Calculated properties

Formula & Symmetry & Case & Theory & Remark & Result \\
\hline
bare Mo(110) slab & - & reaction RuO4 → Ru* + O* + O* + O* + O*, 1.12 nm² cell, gas at 10 Pa & transition-state theory on optB88-vdW//r²SCAN+rVV10 & r2SCAN+rVV10 missed its lab check on sticking probabilities & Arrhenius activation energy referenced to the adsorbed state at 250 °C 2.56 eV; base-10 logarithm of the unimolecular rate constant from the adsorbed state in s⁻¹ at 250 °C -10.7; base-10 logarithm of the reverse rate coefficient in s⁻¹ at 250 °C -56.6; log10 of the reaction probability at 250 °C 0.0 \\
anatase-phase TiO$_2$ in which 1 Be and 2 Ta replace Ti atoms in a cell of 16 formula units & - & lowest arrangement found, stress-free, space group P1, the ideal anatase cell's axes a ≤ b, single domain at 0 K and fixed strain & r²SCAN+rVV10 with PBEsol's Born charges and ε∞ & this method missed its lab check; the cell is polar, so this may be a frozen ferroelectric's response & b-axis relative permittivity between −1 and +1 MV/cm 58.3; electric-field-induced polarisation at 1 MV/cm along the stiffer of +b and −b 5.05 μC/cm2; volumetric capacitive energy density at 1 MV cm⁻¹ along b, for the field sign giving the smaller induced polarization 2.50 J/cm³; b-axis polarisation at 1 MV/cm relative to zero field (softer sense) 5.09 μC/cm2; stored energy density at 1 MV/cm along the b axis for the softer field polarity 2.51 J/cm³ \\
MgCp2 adsorbed on bare Si(100), with buckled dimers (p(2×2)) & - & coverage 0.85 per nm², intact & HSE06-D3//r²SCAN+rVV10 & the same calculation in r2SCAN+rVV10 missed its lab check; partly dissociated, with a bond stretched by over 18% & ΔE$_{ads}$ (negative means binding) -2.35 eV \\
CuAu-ordered Ga$_{0.5}$Al$_{0.5}$As & - & interstitial Cu, an ordered alloy & r²SCAN with HSE06 band edges & a lower state may be missing; less sure for a partly filled d or f shell; may be too deep; only probably shallow & trap level E$_t$ − E$_v$ (+/0) 1.74 eV; trap depth E$_c$ − E$_t$ (+/0) 0.11 eV \\
α-quartz SiO2 & P3221 & B on Si's site next to interstitial Cu, in its lowest form at each charge & DD-r²SCAN & the supercell may bias an open shell's anisotropy; not checked against measurements & lowest eigenvalue of the elastic dipole tensor in charge state +1, with the Fermi level at the VBM (positive for lattice expansion) -6.0 eV; intermediate principal value of the elastic dipole tensor (positive = expansive) for charge state +1, Fermi level at the VBM -3.2 eV; elastic dipole tensor, max. principal value (q = +1, E$_F$ at VBM, > 0 for expansion) 1.4 eV \\
gaseous GeH3(CF3) & - & name: (trifluoromethyl)germane & ωB97M-V//ωB97X-D3(BJ) & the ion is at best metastable & Ge 4p contribution to the orbital occupied by the extra electron at the optimized anion geometry 38 %; H 1s contribution to the orbital occupied by the extra electron at the optimized anion geometry 19 %; Ge 4s contribution to the orbital occupied by the extra electron at the optimized anion geometry 15 %; C 2s contribution to the orbital occupied by the extra electron at the optimized anion geometry 10 %; C 2p contribution to the orbital occupied by the extra electron at the optimized anion geometry 7 %; F 2p contribution to the orbital occupied by the extra electron at the optimized anion geometry 5 % \\
nickel silicide (NiSi$_2$) & Fm$\bar{3}$m & F substituting for Si in an off-center position & RPBE + defect scattering theory & not checked against measurements; the real crystal may never be dilute in its defects & specific residual resistivity (dilute limit) 28.7 μΩ cm per at.% \\
hydroxylated m-HfO$_2$(001) at a bridging OH coverage of 7.6 nm⁻² & - & surface Hf atom (bonded to 6 O, and to Cl of the adsorbate; 1.1 Å below the adsorbate-free surface's top heavy atom) beside reacted SiMe3Cl (split into C3H9Si (on O) and Cl (on Hf)), coverage 0.95 per nm² & HSE06 ΔSCF on r²SCAN+rVV10 geometries & its lab check passed, but had no case like this; other products may be lower; less sure for a transition metal in a compound & ΔE$_B$(Hf 4f7/2) relative to the substrate line -0.11 eV \\